the process LiBr(g) + e⁻ → Li(g) + Br⁺(g) + 2e⁻ was studied in PBE0-D3(BJ)//ωB97X-D3(BJ) (remark: not checked against measurements), where its minimum energy thermochemically required for the reaction at 0 K equals 15.81 eV.
Within PBE0-D3(BJ)//ωB97X-D3(BJ), the gas-phase dissociative electron attachment e⁻ + RhMeF2 → RhMeF⁻ + F (remark: not checked against measurements) is found to have a minimum energy thermochemically required for the reaction at 0 K of 2.07 eV.
Within CCSD(T)//ωB97X-D3(BJ), the gas-phase ion-pair formation e⁻ + POBr2 → POBr⁺ + Br⁻ + e⁻ (remark: not checked against measurements) is found to have a minimum energy thermochemically required for the reaction at 0 K of 8.39 eV.
Within r²SCAN-D4//ωB97X-D3(BJ), the gas-phase dissociative electron attachment e⁻ + InMe(NEtMe) → In(NEtMe)⁻ + CH3 (remark: not checked against measurements) is found to have a minimum energy thermochemically required for the reaction at 0 K of 0.48 eV.
Within ωB97M-V//ωB97X-D3(BJ), the gas-phase electron-impact dissociative ionization e + SnH₂F₂ → SnHF₂⁺ + H + 2e (remark: not checked against measurements) is found to have a minimum energy thermochemically required for the reaction at 0 K of 12.01 eV.
Within B2GP-PLYP-D3(BJ)//ωB97X-D3(BJ), the gas-phase dissociative electron attachment e⁻ + SiH3Me → SiH2Me + H⁻ (remark: not checked against measurements) is found to have a minimum energy thermochemically required for the reaction at 0 K of 3.34 eV.
the gas-phase dissociative electron attachment e⁻ + RuOCl4 → RuCl4 + O⁻ was studied in B2GP-PLYP-D3(BJ)//ωB97X-D3(BJ) (remark: not checked against measurements; a ground state's spin is unsure), where its minimum energy thermochemically required for the reaction at 0 K equals 2.47 eV.
Within CCSD(T)//ωB97X-D3(BJ), the gas-phase ion-pair formation e⁻ + tBuNH2 → NHtBu⁺ (rearranged) + H⁻ + e⁻ (parent molecule: tert-butylamine) (remark: not checked against measurements) is found to have a minimum energy thermochemically required for the reaction at 0 K of 8.58 eV.
Within ωB97M-V//ωB97X-D3(BJ), the gas-phase ion-pair formation e⁻ + SiF2(OEt) → SiF(OEt)⁺ + F⁻ + e⁻ (remark: not checked against measurements) is found to have a minimum energy thermochemically required for the reaction at 0 K of 10.35 eV.
the gas-phase dissociative ionization e⁻ + InH2(NHtBu) → InH2⁺ + NHtBu + 2 e⁻ was studied in B2GP-PLYP-D3(BJ)//ωB97X-D3(BJ) (remark: not checked against measurements), where its minimum energy thermochemically required for the reaction at 0 K equals 9.74 eV.
Within r²SCAN-D4//ωB97X-D3(BJ), the gas-phase dissociative ionization e⁻ + Ru(C4H6)(CO)3 → Ru(CO)3⁺ + 1,3-C4H6 + 2 e⁻ (ligand: butadiene) (remark: not checked against measurements) is found to have a minimum energy thermochemically required for the reaction at 0 K of 10.44 eV.
the gas-phase dissociative ionization e⁻ + TiF2(NH3) → TiF2⁺ + NH3 + 2 e⁻ was studied in CCSD(T)//ωB97X-D3(BJ) (remark: not checked against measurements), where its minimum energy thermochemically required for the reaction at 0 K equals 9.13 eV.
the gas-phase dissociative ionization e⁻ + EtCOOH → C2H5 + HOCO⁺ + 2 e⁻ (parent molecule: propionic acid) was studied in r²SCAN-D4//ωB97X-D3(BJ), where its minimum energy thermochemically required for the reaction at 0 K equals 11.82 eV.
the gas-phase ion-pair dissociation e⁻ + SnCl₂I → SnCl₂⁺ + I⁻ + e⁻ was studied in PBE0-D3(BJ)//ωB97X-D3(BJ) (remark: not checked against measurements), where its minimum energy thermochemically required for the reaction at 0 K equals 7.78 eV.
Within ωB97M-V//ωB97X-D3(BJ), the gas-phase DEA reaction FeOCl + e⁻ → FeO + Cl⁻ (remark: not checked against measurements; the double hybrid and the other functionals disagree; a ground state's spin is unsure) is found to have a minimum energy thermochemically required for the reaction at 0 K of 0.36 eV.
Within B2GP-PLYP-D3(BJ)//ωB97X-D3(BJ), the gas-phase ion-pair dissociation e⁻ + ScCl₃ → ScCl₂⁺ + Cl⁻ + e⁻ (remark: not checked against measurements) is found to have a minimum energy thermochemically required for the reaction at 0 K of 8.81 eV.